{"compound": "monoclinic Fe₅Co₃B₈", "space_group": "Cm, No. 8", "method": "PBEsol", "mean distance from Fe to its 7 nearest neighbours [Å]": 2.111, "mean distance from Co to its 7 nearest neighbours [Å]": 2.101}
{"compound": "monoclinic BaFeCuGa₅", "space_group": "C2/m, No. 12", "method": "PBEsol", "mean distance from Fe to its 7 nearest neighbours [Å]": 2.432, "mean distance from Cu to its 7 nearest neighbours [Å]": 2.523}